First-principles data

compound & symmetry & functional & remark & compression modulus [GPa] \\
\hline
AgSbS3 & C2/m & PET-OMat-S (machine-learned potential) & - & 32 \\
SrPtWO6 & P312 & PET-OMAD-S (machine-learned potential) & - & 103 \\
NiAu4Cu5 & P4/mmm & EAM (force field) & - & 123 \\
Ti2Ta4Nb & P-1 & PET-MAD-S 1.6 (machine-learned potential) & - & 128 \\
NbSn2 & Fddd & PET-MAD-S 1.6 (machine-learned potential) & - & 91 \\
Sr2Ni4GeSi & P-3m1 & PBEsol & - & 82 \\
Fe10SnSi & C2/m & MACE-MPA-0 (machine-learned potential) & - & 173 \\
AgPdAu2Sn16 & P2 & PET-OMAD-S (machine-learned potential) & - & 59 \\
Zr2PtSi2 & P4/mbm & PET-OMat-S (machine-learned potential) & - & 157 \\
Sr6N2BiSb & Fm-3m & r2SCAN & - & 49 \\
Pt3AgGa2 & P4/mmm & PET-MAD-S 1.6 (machine-learned potential) & - & 155 \\
Hf3Co2Cu & P4/mmm & PET-OMat-S (machine-learned potential) & - & 139 \\
InGa3AsBiSb2 & Fmm2 & PET-OMAD-S (machine-learned potential) & - & 47 \\
Fe3Co3NiPt & C2/m & HSE06 & doubtful: it relaxed to a cell whose proportions differ from the given one's by over 8% & 156 \\
Ta6Ru5Rh & C2/m & PBEsol & - & 271 \\
FeMn3Co2Pt4 & Amm2 & PET-OMat-S (machine-learned potential) & not the ground state & 155 \\
In6Ga2TeSe7 & Cm & PET-OMat-S+D3(BJ) (machine-learned potential) & - & 27 \\
Er2RuAu3Sn2 & P-4m2 & PET-OMat-S (machine-learned potential) & - & 80 \\
CsMnBiCl6 & P312 & MACE-MPA-0 (machine-learned potential) & - & 11 \\
Hf5NbRh4 & P4/mmm & PBEsol & - & 179 \\
HfMoN2 & P-6m2 & SevenNet-0 (machine-learned potential) & doubtful: it relaxed to a cell whose proportions differ from the given one's by over 8% & 302 \\
ZrAg2In & Fm-3m & PBEsol & - & 120 \\
CuAsO2 & C2 & PBEsol & - & 42 \\
HfFePtAl & F-43m & PBEsol & - & 193 \\